Task: estimate the rev-vdW-DF2 result for the dissociation of adsorbed Mo(CH<sub>3</sub>NCH<sub>2</sub>) into adsorbed Mo and adsorbed CH<sub>3</sub>NCH<sub>2</sub> on the Si-terminated Mo<sub>3</sub>Si(110) surface (remark: this method puts whole depositions too far uphill).
Answer: ΔE of reaction with adsorbates at infinite separation 0.45 eV

Q: What does optB88-vdW//r2SCAN+rVV10 give for a full inhibitor layer of chlorotrimethylsilane (bound by SiMe3Cl → SiC3H9* + Cl*) on Mo(110) (clean surface) (grafting density 2.0 molecules/nm², 1.54 nm² simulation cell) (remark: r2SCAN+rVV10 missed its lab check on layers' densities and losses; its electronic state is in doubt)?
A: The mean reaction energy per molecule is -2.31 eV and the reaction energy for refilling the vacancy left by the most weakly bound molecule is -2.34 eV.

Q: What does r2SCAN+rVV10 give for a surface Al atom (bonded to 4 N, and to In of the adsorbate; 1.0 Å below the adsorbate-free surface's top heavy atom) beside intact adsorbed InMe3 on clean AlN(10-10) surface (coverage 1.08 × 10¹⁴ cm⁻²) (remark: partly dissociated, with a bond stretched by over 18%; at best metastable, as a reacted form is lower)?
A: The distance from Al to its nearest bonded N neighbour is 1.84 Å, the longest Al-N bond distance is 1.89 Å and the Al–In(ads) bond length is 2.65 Å.

Q: What does r²SCAN give for an O atom (bonded to 1 In, 1 Ga and 1 Zn; 3.59 Å from the defect) at an O vacancy holding two H (charge +2; as one H on metal and a hydroxyl; the missing O was bonded to 3 In and 1 Ga; nearest metals In at 2.1 Å, In at 2.2 Å, Ga at 2.3 Å, In at 2.4 Å and Ga at 3.4 Å) in a-InGaZnO<sub>4</sub> (remark: not checked against measurements; a learned potential made the glass; without the cell's charged background, about 0.2 eV higher per unit of positive charge; with the core hole its sign may differ)?
A: The initial-state ΔBE(O 1s) vs. the O mean in the defect-free film is -0.03 eV and the initial-state O 1s core-level binding energy shift relative to the same atom in the defect-free structure is 0.22 eV.

Task: estimate the ωB97M-V//r2SCAN+rVV10 result for MoO2Cl2 adsorbed on bare monoclinic ZrO2(-111) (coverage 0.75 per nm², intact) (remark: not checked against measurements; at best metastable, as a reacted form is lower in r2SCAN+rVV10).
Answer: electronic adsorption energy ΔE<sub>ads</sub>, exothermic negative -3.05 eV

Q: What does transition-state theory on optB88-vdW//r2SCAN+rVV10 give for the reaction C2H3O2* + NH3 → AcOH + NH2* at a full inhibitor layer of acetic acid (bound by AcOH → C2H3O2* + ½ H2; 7.4 per nm²) on W(110) (clean surface) (1.48 nm² supercell, gas pressure 10 Pa) (remark: r2SCAN+rVV10 missed its lab check on layers' densities and losses)?
A: The E<sub>a</sub>(from adsorbed state, 250 °C) in the Arrhenius rate law is 1.67 eV, the log10 of the surface reaction rate constant relative to the adsorbed state, k in s⁻¹, T = 250 °C is -6.1, the log10(k_−1/s⁻¹) for the reverse step at 250 °C is 9.4 and the log10 of the fraction of impinging molecules that react at 250 °C is -18.7.

Task: estimate the HSE06 on r2SCAN geometries result for the P63mc phase of ZnO incorporating 1.2×10²¹ Hf atoms per cm³ in place of 2.78% of its Zn atoms (periodic charge-neutral doping, pristine r2SCAN lattice constants, SOC not included) (remark: not checked against measurements).
Answer: host-core-aligned shift of the valence band maximum (VBM) with doping -0.020 eV, spectral weight retained by the valence band edge 83 %, atom-projected weight of Hf at the valence band edge E<sub>V</sub> 0.1 %, conduction-band shift ΔE<sub>c</sub> relative to the undoped crystal, aligned at the host cores -0.269 eV, fraction of spectral weight preserved at the conduction band edge 99 % and Hf character at the bottom of the conduction band 1.6 %

Q: What does PBE0-D3(BJ)//ωB97X-D3(BJ) give for the gas-phase dissociation ZnCl(OtBu) → ZnCl + OtBu (remark: not checked against measurements)?
A: The dissociation energy at 0 K is 3.44 eV.

Q: What does r2SCAN+rVV10//rev-vdW-DF2 give for splitting of CH<sub>3</sub>N(C)CH<sub>2</sub>CH<sub>2</sub>N(CH)CH<sub>3</sub>* into CH<sub>3</sub>N(C)CH<sub>2</sub>CH<sub>2</sub>NCH<sub>3</sub>* + CH* on the mixed aluminum/nickel-terminated NiAl(110) surface (remark: not checked against measurements)?
A: The ΔE of reaction with adsorbates at infinite separation is -0.14 eV.

Q: What does PBE0-D3(BJ)/SMD//B3LYP-D4 with no outer waters give for the aqueous conversion of [As(HPO4)(OH)4]⁻ (trigonal bipyramidal, singlet, ligand bound by 1 phosphoryl O, protonated at phosphoryl O) to [AsO(H2PO4)(OH)3]⁻ (trigonal bipyramidal, singlet, ligand bound by 1 phosphoryl O, protonated at phosphoryl O ×2) (balanced by liquid water; ligand, in any protonation state: phosphate) (remark: not checked against measurements)?
A: The ΔG° at 25 °C is 9.3 kJ mol⁻¹.

Q: What does HSE06 on r2SCAN geometries give for an O atom (neighbours Ga at 1.93 Å (which has 4 O), In at 2.25 Å (6 O), Zn at 2.25 Å (5 O), In at 2.32 Å (5 O), In at 2.55 Å (6 O); 2.96 Å from the defect) at an O vacancy (charge +1; the missing O was bonded to 1 In, 1 Ga and 1 Zn; nearest metals In at 2.2 Å, Ga at 2.5 Å, Zn at 2.6 Å, Zn at 2.7 Å and In at 3.4 Å) in In-Ga-Zn oxide (amorphous, 3:2:1 metal atomic ratio) (remark: not checked against measurements; a learned potential made the glass; it may ionize in a larger cell; this form is never the stable one in HSE06)?
A: The ¹⁷O isotropic hyperfine coupling constant is -136 MHz, the principal ¹⁷O HFCC (smallest in magnitude) is -131 MHz, the intermediate-magnitude principal value of the ¹⁷O hyperfine tensor is -132 MHz and the ¹⁷O hyperfine coupling A<sub>zz</sub> (largest-magnitude principal value) is -145 MHz.

Task: estimate the r²SCAN result for tetragonal molybdenum disilicide (space group I4/mmm, no. 139) (C11b-type, under negative hydrostatic pressure).
Answer: Si–Si distance for the most elongated neighbor pair under 10% average linear strain 2.963 Å, Si–Si distance for the most elongated neighbor pair under 12% average linear strain 3.055 Å and Si–Si distance for the most elongated neighbor pair under 14% average linear strain 3.184 Å